Computed values

[hybrid DFT (HSE06)] Rb3KCu2As2 (space group Pm, No. 6): mean distance from the As site to its 2 nearest neighbours = 2.346 Å